DFT results

GdZnBr5 (I-4) by r²SCAN => formation enthalpy -1.61 eV per atom